Computed values

Formula, Space group, Case, Functional, Remark, Result
"Si(111), with one H on each top Si atom", -, "reaction Si-H* + ZrCl4 → Si-ZrCl3* + HCl (ligand exchange on a hydrogen-ended surface), 1.15 nm² cell", transition-state theory on HSE06-D3(BJ)//r2SCAN+rVV10 with a ωB97M-V cluster correction, not checked against measurements, lg(k/s⁻¹) for passage over the barrier from the adsorbed state at 300 °C -5.9; lg(k/s⁻¹) for passage over the barrier from the adsorbed state at 400 °C -3.1
β-trisilicon tetranitride, -, "titanium-hydrogen pair (Ti_Si–H_i), charge +1, C1 symmetry, local vibrational mode: the 3rd highest of 4, a bend or wag of H across its bond to N", DFT (r2SCAN), -, Δω_harm (¹⁴N → ¹⁵N at an N site 1.07 Å from the defect H) -2.1 cm-1
gaseous Cu(thd), -, "thd: 2,2,6,6-tetramethyl-3,5-heptanedionato", PBE0-D3(BJ), -, "Cu-O bond distance, center to ligand 1.872 angstrom; q(Cu) of the central atom, IAO 0.71 e; q_Bader(Cu), central atom 0.69 e"
wet-etch step in which HF in water breaks the Si-O bond of the SiO2 cluster model SiF3-OSiH3, -, "3 additional explicit water molecules, 1 M etchant, associative mechanism", r2SCAN-D4/SMD//B3LYP-D4, this method missed its lab check, "G_rel of the reactant complex (RC) at 25 °C, with the infinitely separated reactants set to zero 19.2 kJ/mol; Gibbs energy change at 25 °C on going from the separated reactants to transition state 1 (Si-F formation accompanied by 2 H transfers) 26.2 kJ/mol; ΔG(INT1, adduct) at 25 °C relative to separated reactants -7.0 kJ/mol; Gibbs free energy of TS2 (Si–O bond formation with H transfer) relative to the separated reactants at 25 °C 15.2 kJ/mol; relative Gibbs energy of the adduct INT2 (25 °C, separated reactants as zero) 4.6 kJ/mol; Gibbs energy ΔG at 25 °C of the third intermediate (an adduct) referenced to infinitely separated reactants -1.5 kJ/mol"
"rutile SnO2(110), hydroxylated with 4.7 terminal OH/nm² and 4.7 bridging OH/nm²", -, "reaction O-Sn(NMe2)3* + H2O → O-Sn(NMe2)2(OH)* + HNMe2 (co-reactant's ligand exchange; following O-H* + Sn(NMe2)4 → O-Sn(NMe2)3* + HNMe2; the grafted Sn is bonded to one O and one OH of the surface), slab model with a 1.29 nm² lateral cell", r2SCAN+rVV10, sensitive to the slab's thickness, "R(H-N) in the transition-state geometry, new bond 1.31 angstrom; R(Sn-O) in the transition-state geometry, new bond 2.43 angstrom; transition-state interatomic distance of the O–H bond broken in the reaction 1.18 angstrom; transition-state interatomic distance of the Sn–N bond broken in the reaction 2.20 angstrom; lower bound on the size of the imaginary frequency along the reaction coordinate at the TS 825 cm-1"
Sr-doped antipolar orthorhombic Pbca HfO2 with 3.12% Sr on the cation sites and 1.56% charge-compensating O vacancies on the O sites, -, "Hf31SrO63 SQS supercell, one configuration, matched to the polar phase's (001) plane at +1% biaxial strain, own lowest-energy orientation", r2SCAN+rVV10, -, Bader charge of Sr (average) 1.60 e; Bader charge of Hf (average) 2.73 e; Bader charge of O (average) -1.37 e
amorphous SiO2 with 4.1 OH/nm², -, "reaction O-H* + Ru(EtCp)2 → O-Ru(EtCp)* + EtCpH (Ru(EtCp)2 = bis(ethylcyclopentadienyl)ruthenium) at a full inhibitor layer of butyltrihydroxysilane (bound by Si(nBu)(OH)3 + H* → SiC4H11O2* + H2O; 2.8 per nm²), 1.45 nm² of surface per supercell", rev-vdW-DF2//r2SCAN+rVV10, not checked against measurements; one patch of a glass that a learned potential made; the slab has a lower form, "reaction energy from the separated reactants to the adsorbed products 1.68 eV; overall reaction energy, separated reactants to separated products 1.74 eV"
gas-phase reaction MoHI3 → MoI2 + HI, -, -, CCSD(T)//ωB97M-V, not checked against measurements; the program warned about an electronic state; the products need a change of spin, one-step enthalpy of the transition state relative to the reactants at 298 K 270.5 kJ/mol
β-gallia, C2/m, "nitrogen-silicon pair (N_O–Si_Ga), charge 0, on the O site with 4 Ga at 1.87 to 2.07 Å and the Ga site with 4 O at 1.84 to 1.87 Å, atom: O with 1 Si at 1.67 Å and 2 Ga at 2.04 Å, 1.7 Å from the defect", r2SCAN ΔSCF, such values missed their lab check, "O 1s BE shift referenced to the same crystallographic site in the pristine host 0.58 eV; ΔE_B(O 1s) relative to the perfect-crystal O site average 0.35 eV; initial-state component of the oxygen 1s XPS chemical shift, referenced to the same crystallographic site in the defect-free host 0.33 eV; final-state contribution to the O 1s core-level shift relative to the same site in the perfect crystal 0.25 eV"
gaseous Te(OH)(OMe), -, name: hydroxo(methoxo)tellurium, ωB97M-V without VV10//ωB97X-D3(BJ), not checked against measurements, mean electronic polarisability at zero frequency 9.18 Å³
Y-substituted polar orthorhombic Hf0.5Zr0.5O2 with Y on 12.5% of cation sites and 3.12% of the O sites vacant to compensate it, -, "(001) film, equibiaxial strain 0%, one SQS realization, cell contents Hf14Zr14Y4O62", DFT-LDA, not checked against measurements, "mean static dielectric constant at fixed strain 24.5; static dielectric constant perpendicular to the film plane at constant strain 28.2; mean electronic dielectric constant 5.14; ε_a at fixed strain (static, long axis) 20.6; static dielectric constant along b at fixed strain 24.6; static dielectric constant along the polar c axis at fixed strain 28.2"
bare Cu2O(111), -, "ordered monolayer of the thiol C2H6S (R-SH → RS* + H*, R = ethyl, H* on a surface anion), 4.84 molecules per nm², 3 per cell", r2SCAN+rVV10 on rev-vdW-DF2 geometries, "this kind of calculation missed its lab check; such changes were mostly too negative; a non-stoichiometric surface may be more stable; the molecules pull a cation off the surface, and may etch it", "work function shift ΔΦ on coating (vacuum-level step, excluding band bending) -1.51 eV"
gaseous RuO2I, -, name: iododioxoruthenium, B2GP-PLYP-D3(BJ)//ωB97X-D3(BJ), not checked against measurements, vertical ionization energy 9.60 eV; adiabatic electron affinity (AEA) 3.19 eV
AsH3 adsorbed on the clean RuAl(110) surface, -, "adsorbed without dissociation, 1.00/nm²", r2SCAN+rVV10, "at best metastable, as a reacted form is lower in r2SCAN+rVV10", surface deformation energy 0.05 eV; adsorbate strain energy (distortion/interaction analysis) 0.04 eV; interaction energy of the deformed adsorbate and surface -1.59 eV; dispersion component of the adsorption energy from the nonlocal correlation functional -0.22 eV; ΔZPE of adsorption 0.07 eV; highest harmonic vibrational frequency of the adsorbate 2184 cm-1
S substituting for Al at the Σ3 (112)[1-10] symmetric tilt grain boundary in CsCl-type IrAl, -, one solute atom per 0.88 nm², DFT (r2SCAN), not checked against measurements, "minimum segregation energy over all sites, relative to a substitutional site in bulk IrAl (negative if bound) -1.79 eV"
bare Mo(110), -, "C atom (bonded to H, O and 2 C) of intact adsorbed AlMe2(OiPr), coverage 0.89 per nm²", r2SCAN ΔSCF on r2SCAN+rVV10 geometries, "its lab check passed, but had no case like this; at best metastable, as a reacted form is lower", C 1s XPS peak position on a Fermi-referenced binding-energy scale calibrated with one measured line 286.34 eV
Si2H6 adsorbed on Si-terminated TiSi(210) (axes b < c < a), -, -, optB88-vdW//rev-vdW-DF2, the same calculation in rev-vdW-DF2 missed its lab check on binding energies; an adsorbate has partly split, Gibbs adsorption energy within the harmonic approximation at 200 °C and 10 Pa -0.41 eV; Gibbs adsorption energy within the harmonic approximation at 300 °C and 10 Pa -0.13 eV; Gibbs adsorption energy within the harmonic approximation at 400 °C and 10 Pa 0.15 eV
platinum, Fm-3m, "kink in the B step (close-packed, with a triangular microfacet) on the (111) surface, 6-fold coordinated Pt site (neighbors within 3.32 Å) on vicinal (17 19 9) with 8.0 Å wide terraces and a kink–kink distance of 12.5 Å, no reconstruction", DFT (PBEsol), -, outward relaxation perpendicular to the vicinal surface relative to the bulk-terminated position -0.23 angstrom; mean signed deviation of bond lengths from their bulk values -3.9 %; mean energy of the filled d states (E_F set to zero) -2.57 eV
substitutional Sb on one Si site 2.7 Å below the Si-terminated IrSi(011) surface, -, "crystal axes b, a, c in order of increasing length", r2SCAN+rVV10 on rescaled rev-vdW-DF2 geometries, the same calculation in rev-vdW-DF2 missed its lab check on pure metals, substitution energy E_sub with SbH3 gas minus 3/2 H2 as the Sb reservoir and solid Si as the Si reservoir 0.18 eV
the reaction SiH4* → SiH3* + H* on Ru(0001) precovered with 7.9 O per nm², -, 1.02 nm² cell, harmonic transition-state theory on rev-vdW-DF2, this method missed its lab check on clean surfaces' barriers; it may split as it lands, log10 of the forward rate coefficient in s⁻¹ at 200 °C 13.0; log10 of the forward rate coefficient in s⁻¹ at 300 °C 13.0; log10 of the forward rate coefficient in s⁻¹ at 400 °C 13.0
gas-phase reaction Si(NMe2)3(OAc) → Si(NMe2)3 + OAc, -, -, PBE0-D3(BJ), not checked against measurements, "bond-breaking enthalpy at 298 K 490.1 kJ/mol; entropy of reaction, ΔS_rxn (T = 298 K, P = 1 bar) 209 J/(mol K)"
the reaction CH2CHCH* → C2H2* + CH2* on Si-terminated CoSi2(111), -, -, optB88-vdW//rev-vdW-DF2, the same calculation in rev-vdW-DF2 missed its lab check, forward activation barrier from the adsorbed reactant 1.01 eV
a-SiBCN containing 8 at.% H (Si28B24N54C8H10 cell), -, one CO molecule, rev-vdW-DF2 on r2SCAN+rVV10 geometries, "not checked against measurements; the glass is a bond-switching model; for the intact gas, which may also react with the glass; may be too low, as a cell with no path isn't counted; in some cells counted from a lower form of the glass", "median diffusion activation energy E_D (4 cells, maximum along the most favourable pathway through the glass, measured from the most stable site) 1.57 eV"
bond scission in Ta(NH2)(HI)I2* to give Ta(NH2)I2* and HI* on the N-terminated ε-TaN(10-11) slab, -, -, r2SCAN+rVV10//rev-vdW-DF2, this method puts whole depositions too far uphill, "reaction energy E_rxn, non-interacting separate adsorbates -0.64 eV"
metallic rhodium, Fm-3m, "F trapped at a vacancy, F coordination: 9 Rh, incl. E_f(vacancy), F source: F2 gas", DFT (r2SCAN), not checked against measurements, dissolution energy neglecting zero-point vibrations 0.92 eV; ZPE-corrected solution energy 0.91 eV
"Br–Cs pair (neutral atoms, isolated)", -, "lowest state found, positive when the dipole vector (− to +) points toward Cs", scalar-relativistic r2SCAN, -, dipole moment at R = 0.3 Å -1.98 D; dipole moment at R = 0.35 Å -2.63 D; dipole moment at R = 0.4 Å -1.05 D; dipole moment at R = 0.45 Å -1.98 D; dipole moment at R = 0.5 Å 0.19 D; dipole moment at R = 0.6 Å -0.45 D
TiN(100) (clean surface), -, "Mo(C6H6)2 adsorbed on a full inhibitor layer of butanethiol (bound by BuSH → C4H9S* + ½ H2; 5.6 per nm²), 1.78 nm² of surface per supercell", optB88-vdW//r2SCAN+rVV10, not checked against measurements; a structure isn't fully relaxed; its electronic state is in doubt; the reference layer relaxed to a lower form, molecular adsorption energy (negative if bound) -0.46 eV
CdI2-type vanadium(II) iodide, -, -, RPBE//rev-vdW-DF2, not checked against measurements; open d shells are described poorly without a U, "heat of formation at 298 K from solid vanadium and I2 gas at 1 bar, with harmonic phonons -0.507 eV per atom"
amorphous In-Zn mixed oxide with a molar In-to-Zn ratio of 1:1, -, "In atom (bonded to 6 O; 3.93 Å from the defect) at interstitial H (charge -1; as H on metal; nearest metals Zn at 1.7 Å, In at 1.8 Å, Zn at 2.5 Å, In at 2.8 Å and Zn at 3.3 Å)", DFT (r2SCAN), "not checked against measurements; a learned potential made the glass; usually not the lowest form at this charge; without the cell's charged background, about 0.2 eV higher per unit of positive charge; with the core hole its sign may differ", initial-state ΔBE(In 1s) vs. the In mean in the defect-free film -0.29 eV; initial-state In 1s core-level shift (CLS) from the same atom's binding energy in the pristine structure 0.05 eV
Ge-doped polar orthorhombic ZrO2 (Pca2₁) with Ge on 6.25% of cation sites, -, "(001) film, +2% biaxial strain, Zr30Ge2O64 SQS cell, single domain, axis 1 = long axis, axis 3 ∥ P (fluorite reference)", r2SCAN+rVV10, -, frozen-ion piezoelectric constant e33 0.51 C/m2; e33 (internal-strain contribution) -2.79 C/m2; clamped-ion component C33 of the elastic tensor 411 GPa
amorphous InGaZnO_x (In/Ga/Zn molar ratio 4/2/3), -, "O atom (bonded to 2 In and 2 Zn; 3.11 Å from the defect) at an O vacancy (charge 0; the missing O was bonded to 3 In and 1 Zn; nearest metals In at 1.7 Å, In at 2.1 Å, Zn at 2.4 Å, In at 2.7 Å and Zn at 3.1 Å)", DFT (r2SCAN), not checked against measurements; a learned potential made the glass; it may ionize in a larger cell; with the core hole its sign may differ, initial-state ΔBE(O 1s) vs. the O mean in the defect-free film -0.41 eV; initial-state O 1s core-level shift (CLS) from the same atom's binding energy in the pristine structure 0.12 eV
Cl at the Se site of a free-standing 2H-phase Janus MoSSe monolayer, -, -, hybrid DFT (HSE06), such values missed their lab check, (+/0) charge transition level above the VBM 1.25 eV; donor ionization energy (+/0) 0.85 eV; absolute (+1/0) transition level (vacuum level = 0) -4.81 eV; acceptor ionization energy (0/-) 2.11 eV; (0/-) charge transition level below the CBM -0.01 eV; absolute (0/-1) transition level (vacuum level = 0) -3.96 eV